DFT results

Compound	System	Method	Remark	Result
unsupported 8-cation-layer ZrO2 (011) slab cleaved from the monoclinic P21/c phase	each face with 3 O exchanged for NH per 38 Å²	r2SCAN+rVV10	not checked against measurements	surface stress f along the 5.13 Å cell axis (f > 0 for tension) -2.47 N/m; surface stress f⊥ (perpendicular to the 5.13 Å cell edge, positive for tension) 1.85 N/m; absolute in-plane shear surface stress parallel to the 5.13 Å cell edge 0.65 N/m
amorphous-phase Ga2O3	reaction Ga-O + H2O → Ga-OH + H-O of one molecule with one Ga-O bond, at a typical 1.84 Å bond making Ga–O–Ga angles of 99° and 129°, target Ga bonded to 5 O, leaving O to 3 Ga	r2SCAN on r2SCAN+rVV10 geometries	barely checked against measurements; a learned potential made the glass; other bonds change too; probably about 0.2 eV too low, to judge by coupled cluster on molecules; the search is unsure in glasses with a metal; includes the molecule's move from another atom, where it may react more easily; the attacked bond doesn't fully break	transition-state energy above the molecule's lowest state beside the bond 1.85 eV
antipolar orthorhombic ZrO2 (Pbca) with 3.12 cat.% La, 3.12 cat.% Y and charge-compensating oxygen vacancies (1.56% of O sites)	σ = 0, single SQS configuration, Zr30LaYO63	HSE06 on r2SCAN+rVV10 geometries	not checked against measurements	HOMO energy relative to the polar Pca2_1 phase, anion-aligned -0.09 eV; CBM position referenced to the CBM of the polar Pca21 phase, using anion alignment 0.10 eV
gaseous PO(OH)2	name: dihydroxooxophosphorus	ωB97X-D3(BJ)	-	zero-point energy correction 0.892 eV; smallest harmonic wavenumber 128 cm⁻¹; harmonic wavenumber of the highest-frequency mode 3854 cm⁻¹
amorphous InGaZnO4	O atom (bonded to 2 In and 1 Ga; 2.97 Å from the defect) at an O vacancy (charge 0; the missing O was bonded to 2 Ga and 1 Zn; nearest metals Ga at 1.4 Å, Ga at 1.5 Å, Zn at 2.8 Å, In at 2.9 Å and In at 3.4 Å)	HSE06 on r2SCAN geometries	such values missed their lab check; a learned potential made the glass; includes a lasting rearrangement of the glass	nuclear quadrupole coupling constant C_Q of ¹⁷O 6.07 MHz
the gas-phase reaction Ni(CO)3(OH2) → Ni(CO)3 + H2O	-	r2SCAN-D4//PBE0-D3(BJ)	this method missed its lab check	bond dissociation enthalpy at 298 K 35.7 kJ mol⁻¹
[PtCl6]²⁻ anion in water	S = 0 state in an octahedral environment	ωB97M-V/SMD//B3LYP-D4 with 12 explicit outer waters	-	sum of IAO charges on the outer-shell water molecules -0.27 e
the aqueous cleavage of the Si-O bond of Si(OH)2F-OSiH3 (a cluster model of SiO2) by water (helped by F⁻)	3 further explicit waters, etchant at 1 mol/L, associative path	ωB97M-V/C-PCM//B3LYP-D4	this method missed its lab check; in ωB97M-V/SMD it lies below a neighboring minimum, so is no barrier from that side; the vibrations don't confirm a saddle	ΔG‡(TS2, H transfer) measured from the separated reactants at 25 °C 34.3 kJ mol⁻¹
Ru(Me-amd) adsorbed on Ru(10-15)	Me-amd: N,N'-dimethylacetamidinate	rev-vdW-DF2	-	net atoms-in-molecules (AIM) charge of the adsorbate -0.22 e; adsorption-induced work function change at a coverage of one adsorbate per 1.35 nm² -1.04 eV; highest harmonic vibrational frequency of the adsorbate 3065 cm⁻¹
first transition state in the aqueous cleavage of the Si-O bond of Si(OH)2-O in the ring Si(OH)2O(Si(OH)2O)2 (a cluster model of strained SiO2) by OH⁻	3 further explicit waters, etchant at 1 mol/L, associative path; at this point: Si-O forms and 2 H transfers	ωB97M-V/SMD//B3LYP-D4	-	Wiberg bond order between the central Si and the leaving O 0.56; q_IAO(central Si) 1.87 e; IAO partial charge of the leaving oxygen atom -1.04 e; Wiberg bond order (WBO) of the forming silicon–oxygen bond 0.44
gaseous MoOCl(NEtMe)	name: chloro(ethylmethylamido)oxomolybdenum	binary-encounter-Bethe (BEB) theory on Hartree-Fock orbitals with an ωB97M-V threshold	not checked against measurements; its ionization threshold is unsure; Hartree-Fock's electronic state may differ from DFT's; a ground state's spin is unsure	kiz (Maxwellian, Te = 2 eV) 4e-16 m³/s; kiz (Maxwellian, Te = 3 eV) 3.1e-15 m³/s; kiz (Maxwellian, Te = 5 eV) 2.1e-14 m³/s; kiz (Maxwellian, Te = 10 eV) 1.2e-13 m³/s
the reaction H2* + Cl* → HCl* + H* on Si-terminated tetragonal WSi2(112)	-	optB88-vdW//rev-vdW-DF2	the same calculation in rev-vdW-DF2 missed its lab check	activation barrier with respect to the separately adsorbed reactants 1.27 eV